BN (F-43m), Cr on B's site, charge -2, spin 5/2, about Td symmetry, nucleus: Cr with 4 N at 1.88 Å, part of the defect and with the most spin by HSE06 hybrid DFT (remark: transition-metal guests' couplings missed their lab check; the orbital term is left out, and may be large) → smallest-magnitude principal value of the ⁵³Cr hyperfine tensor 13.7 MHz, middle ⁵³Cr hyperfine tensor eigenvalue (ordered by absolute value) 13.7 MHz, ⁵³Cr A-tensor principal component of largest magnitude 13.7 MHz, core-electron part of the ⁵³Cr isotropic HFCC 38.5 MHz